Zr2Cu2In (space group Cmmm, No. 65); DFT-r2SCAN; magnitude of CQ(Cu): 21.6 MHz; highest-frequency Cu NQR line: 11.5 MHz; electric field gradient Vzz at In: 10.4 ×10²¹ V/m²; η of the EFG at In: 0.99; magnitude of CQ(In): 195 MHz; highest-frequency In NQR line: 29.7 MHz
Sr2GaO3Br (space group P4/nmm, No. 129); r2SCAN+rVV10; magnitude of CQ(Br): 15.7 MHz; highest-frequency Br NQR line: 7.84 MHz
C6H4Cl3NO2S (space group P2_1/c, No. 14); r2SCAN+rVV10; magnitude of CQ(S): 10.0 MHz; highest-frequency S NQR line: 5.03 MHz
TaCoRhPd (space group Pmmm, No. 47); DFT-r2SCAN; magnitude of CQ(Pd): 52.2 MHz; highest-frequency Pd NQR line: 15.0 MHz
MgTaMoO6 (space group P4_2nm, No. 102); r2SCAN+U; magnitude of CQ(Ta): 1700 MHz; highest-frequency Ta NQR line: 344 MHz; electric field gradient Vzz at Mo: 4.60 ×10²¹ V/m²; η of the EFG at Mo: 0.45; magnitude of CQ(Mo): 2.45 MHz; highest-frequency Mo NQR line: 0.709 MHz
CsNaSeCl6 (space group P312, No. 149); r2SCAN+rVV10; magnitude of CQ(Na): 1.00 MHz; highest-frequency Na NQR line: 0.500 MHz; electric field gradient Vzz at Se: 0.23 ×10²¹ V/m²; η of the EFG at Se: 0.00; electric field gradient Vzz at Cl: 22.2 ×10²¹ V/m²; η of the EFG at Cl: 0.09
Hf2PdGa (space group Amm2, No. 38); DFT-r2SCAN; magnitude of CQ(Ga): 32.4 MHz; highest-frequency Ga NQR line: 16.2 MHz
Ti8CoGa2 (space group Immm, No. 71); DFT-r2SCAN; magnitude of CQ(Ga): 9.86 MHz; highest-frequency Ga NQR line: 5.56 MHz
Hf2MoFe5B2 (space group P4/mbm, No. 127); DFT-r2SCAN; magnitude of CQ(Mo): 0.582 MHz; highest-frequency Mo NQR line: 0.171 MHz; electric field gradient Vzz at B: -0.10 ×10²¹ V/m²; η of the EFG at B: 0.81; magnitude of CQ(B): 0.100 MHz; highest-frequency B NQR line: 0.055 MHz
MgAg12Al6 (space group R-3, No. 148); DFT-r2SCAN; magnitude of CQ(Al): 1.28 MHz; highest-frequency Al NQR line: 0.347 MHz
Mg2Rh5InSi2 (space group P4/mbm, No. 127); DFT-r2SCAN; magnitude of CQ(In): 62.7 MHz; highest-frequency In NQR line: 10.4 MHz; electric field gradient Vzz at Si: -2.48 ×10²¹ V/m²; η of the EFG at Si: 0.61
SrEu(CN2)Br2 (space group Cm, No. 8); DFT-r2SCAN; magnitude of CQ(Eu): 130 MHz; highest-frequency Eu NQR line: 36.6 MHz; electric field gradient Vzz at C: -4.17 ×10²¹ V/m²; η of the EFG at C: 0.05
CeLuCu2O2Te2 (space group P4mm, No. 99); DFT-r2SCAN; magnitude of CQ(Cu): 3.96 MHz; highest-frequency Cu NQR line: 2.09 MHz; electric field gradient Vzz at O: -1.54 ×10²¹ V/m²; η of the EFG at O: 0.86; magnitude of CQ(O): 0.952 MHz; highest-frequency O NQR line: 0.258 MHz
BaCaAg2Au2 (space group P-3m1, No. 164); DFT-r2SCAN; magnitude of CQ(Ca): 1.33 MHz; highest-frequency Ca NQR line: 0.285 MHz; electric field gradient Vzz at Ag: 8.14 ×10²¹ V/m²; η of the EFG at Ag: 0.00
CaPd2Ga (space group P6_3/mmc, No. 194); DFT-r2SCAN; magnitude of CQ(Pd): 54.7 MHz; highest-frequency Pd NQR line: 16.4 MHz; electric field gradient Vzz at Ga: 9.95 ×10²¹ V/m²; η of the EFG at Ga: 0.00; magnitude of CQ(Ga): 41.2 MHz; highest-frequency Ga NQR line: 20.6 MHz
Hf2ZrRh4Si4 (space group Immm, No. 71); DFT-r2SCAN; magnitude of CQ(Zr): 19.6 MHz; highest-frequency Zr NQR line: 5.52 MHz; electric field gradient Vzz at Rh: -4.82 ×10²¹ V/m²; η of the EFG at Rh: 0.65
Ti4ZnBi2 (space group I4/mcm, No. 140); DFT-r2SCAN; magnitude of CQ(Zn): 11.8 MHz; highest-frequency Zn NQR line: 3.55 MHz; electric field gradient Vzz at Bi: -8.89 ×10²¹ V/m²; η of the EFG at Bi: 0.84; magnitude of CQ(Bi): 90.7 MHz; highest-frequency Bi NQR line: 14.2 MHz
ScMgAu4 (space group C2/m, No. 12); DFT-r2SCAN; magnitude of CQ(Mg): 1.46 MHz; highest-frequency Mg NQR line: 0.435 MHz
CaMg5Ni2 (space group Immm, No. 71); DFT-r2SCAN; magnitude of CQ(Ni): 2.08 MHz; highest-frequency Ni NQR line: 1.06 MHz
C22H22Cl2S2 (space group P-1, No. 2); r2SCAN+rVV10; magnitude of CQ(Cl): 69.3 MHz; highest-frequency Cl NQR line: 34.8 MHz
Sc4GaSbO (space group Cmcm, No. 63); DFT-r2SCAN; magnitude of CQ(Sb): 44.7 MHz; highest-frequency Sb NQR line: 13.4 MHz; electric field gradient Vzz at O: 3.52 ×10²¹ V/m²; η of the EFG at O: 0.01; magnitude of CQ(O): 2.18 MHz; highest-frequency O NQR line: 0.653 MHz
ZrBr3 (space group P6_3/mcm, No. 193); r2SCAN+rVV10; magnitude of CQ(Br): 75.3 MHz; highest-frequency Br NQR line: 41.0 MHz
CuMoO3F2 (space group P2_1/m, No. 11); r2SCAN+U; magnitude of CQ(Mo): 3.66 MHz; highest-frequency Mo NQR line: 1.01 MHz; electric field gradient Vzz at F: 9.65 ×10²¹ V/m²; η of the EFG at F: 0.68
Cu6MgOF11 (space group P1); r2SCAN+U; magnitude of CQ(O): 1.62 MHz; highest-frequency O NQR line: 0.471 MHz